First-principles data

Within r²SCAN, a Ga atom occupying an Al lattice site (next to 8 Al, 2 Ti and 2 W) in Al6TiW in C2/m (sublattice concentration 1/18) is found to have a density of states within about 0.4 eV of the Fermi level of 0.237 states/eV per atom.

A neutral vacancy on the P sublattice (4-fold site) in P2W in Cmc21 (supercell of 36 atoms) was studied in PBE, where its density of states within about 0.4 eV of the Fermi level equals 0.332 states/eV per atom.

Within r²SCAN, neutral N at an interstitial site in B8OsRu3 in Amm2 (supercell of 36 atoms) is found to have a density of states within about 0.4 eV of the Fermi level of 0.191 states/eV per atom.

A S atom occupying a N lattice site (next to 6 Ti) in N3NbTi2 in P-3m1 (sublattice concentration 1/12) was studied in PBE, where its density of states within about 0.4 eV of the Fermi level equals 0.427 states/eV per atom.

A neutral Hf-on-Ti antisite in TiHfCN in R3m (28-atom cell) was studied in PBE, where its density of states within about 0.4 eV of the Fermi level equals 0.288 states/eV per atom.

Within vdW-DF, MoS4V in P-1 is found to have a density of states within about 0.4 eV of the Fermi level of 0.598 states/eV per atom.

Within r2SCAN+rVV10, C4HfNbTa2 in Cmmm is found to have a density of states within about 0.4 eV of the Fermi level of 0.292 states/eV per atom.

A neutral vacancy on the vanadium sublattice in Se4TaV in P-6m2 (supercell of 24 atoms) was studied in PBE+D3(BJ), where its density of states within about 0.4 eV of the Fermi level equals 0.683 states/eV per atom.

Within revPBE, a Zn atom occupying an Al lattice site (site 2 of 3) in Al3GeHf8 in P422 (sublattice concentration 1/6) is found to have a density of states within about 0.4 eV of the Fermi level of 0.869 states/eV per atom.

GeSi3 in R-3 was studied in BLYP, where its density of states within about 0.4 eV of the Fermi level equals 0.111 states/eV per atom.

Within r²SCAN, a neutral Al vacancy in Mg3Pt2Al in Fd-3m (24-atom cell) is found to have a density of states within about 0.4 eV of the Fermi level of 0.372 states/eV per atom.

Within r²SCAN, a Pt atom occupying a Ni lattice site (8-fold site) in Ni4Ti3 in R-3 (6.25% Pt-doped) is found to have a density of states within about 0.4 eV of the Fermi level of 0.806 states/eV per atom.

The (11-20) surface of hexagonal FeSe in P63/mmc (7.7 Å film) was studied in PBE, where its density of states within about 0.4 eV of the Fermi level equals 1.324 states/eV per atom, its spin polarisation near the Fermi level equals -34.81 % and its largest spin moment on one atom equals 3.057 μB.

Within r²SCAN, Ag3Cu3Sn2 in Pm is found to have a density of states within about 0.4 eV of the Fermi level of 0.251 states/eV per atom.

Within r2SCAN+D3(BJ), a neutral vacancy on the S sublattice in SSe3TaW in P3m1 (supercell of 24 atoms) is found to have a density of states within about 0.4 eV of the Fermi level of 0.382 states/eV per atom.

Within r2SCAN+D3(BJ), a neutral vacancy on the Se sublattice (site 4 of 4) in Nb3Se8Ta in P2/m (supercell of 24 atoms) is found to have a density of states within about 0.4 eV of the Fermi level of 0.565 states/eV per atom.

A Cu atom occupying a Ni lattice site in MnNiP in P-62m (16.7% Cu-doped) was studied in LDA, where its density of states within about 0.4 eV of the Fermi level equals 0.699 states/eV per atom, its net spin moment of the cell equals 12.18 μB and its largest spin moment on one atom equals 2.126 μB.

Within LDA, As substituting for S in HfSTe in P3m1 (1 in 9) is found to have a density of states within about 0.4 eV of the Fermi level of 0.208 states/eV per atom.

Ag9Au5 in P3m1 was studied in PW91 (remark: doubtful), where its density of states within about 0.4 eV of the Fermi level equals 0.279 states/eV per atom.

Within LDA, an I atom occupying a Te lattice site in HfSe2Te2Zr in P2/m (sublattice concentration 1/8) is found to have a density of states within about 0.4 eV of the Fermi level of 0.305 states/eV per atom.

Mo2NbS8W in Pmm2 was studied in rev-vdW-DF2, where its density of states within about 0.4 eV of the Fermi level equals 0.230 states/eV per atom.

Within SCAN, a Ga atom occupying a Ge lattice site (next to 1 Ge and 3 Sn) in Ge3Sn in P3m1 (sublattice concentration 1/27) is found to have a density of states within about 0.4 eV of the Fermi level of 0.122 states/eV per atom.

Within r²SCAN, Ba2NaO6Os in Fm-3m (remark: doubtful) is found to have a density of states within about 0.4 eV of the Fermi level of 0.336 states/eV per atom, a spin polarisation near the Fermi level of 81.90 % and a largest spin moment on one atom of 0.450 μB.

CNbTa in P2/m was studied in vdW-DF-cx, where its density of states within about 0.4 eV of the Fermi level equals 0.388 states/eV per atom.